First-principles data

InGaZnO4 (amorphous, OH coverage 6.9 nm⁻²), reaction O-H* + SiH2I2 → O-SiH2I* + HI (first ligand exchange), slab area 1.16 nm² per cell; r²SCAN+rVV10 (remark: one patch of a glass that a learned potential made); d_Si–O (newly formed bond, final state) 1.60 Å
low-cristobalite SiO2(101) carrying 4.9 single (Q³) SiOH groups per 100 Å², reaction Ta-O-H* + SiCl4 → Ta-O-SiCl3* + HCl (next cycle's ligand exchange; following O-H* + TaCl5 → O-TaCl4* + HCl and then O-TaCl4* + H2O → O-TaCl3(OH)* + HCl and then O-TaCl3(OH)* + H2O → O-TaCl2(OH)2* + HCl and then O-TaCl2(OH)2* + H2O → O-TaCl(OH)3* + HCl and then O-TaCl(OH)3* + H2O → O-Ta(OH)4* + HCl; the grafted Ta is bonded to one O and one OH of the surface), slab area 1.63 nm² per cell; r²SCAN+rVV10; d_Si–O (newly formed bond, final state) 1.60 Å
hydroxylated wz-ZnO(10-10) surface bearing 3.0 terminal and 3.0 bridging OH plus 3.0 H2O per nm², reaction O-H* + SiH2Cl2 → O-SiH2Cl* + HCl (first ligand exchange), periodic surface cell, 1.34 nm²; r²SCAN+rVV10; d_Si-O (new bond, final state) 1.61 Å
Si0.5Ge0.5(100), with OH on each dimer's Si and H on its Ge, on alternate sides of the row, etch step (*GeH)(*Si)2Si(OH) + H2O(g) + H2O(g) → (*Si)2Si(OH)2 + *GeH2 + H2O(g) (H2O breaking the Si-Ge dimer bond, with a second H2O as the proton's relay), at the Si that starts bonded to O at 1.66, Si at 2.35, Si at 2.36 and Ge at 2.47 Å, whose 2.47 Å bond breaks, 1.22 nm² cell; r²SCAN+rVV10 (remark: one random arrangement of the alloy); bond length d_Si–O in the product for the bond formed in the reaction 1.65 Å; bond length d_Ge–H in the product for the bond formed in the reaction 1.53 Å
GaN(0001) with OH on 75% and H2O on 25% of the top-layer Ga atoms, reaction O-H* + SiH3(NiPr2) → O-SiH3* + HNiPr2 (first ligand exchange), periodic surface cell, 1.05 nm²; r²SCAN+rVV10 (remark: other bonds change too; the polar slab has an unscreened field); d_Si-O (new bond, final state) 1.63 Å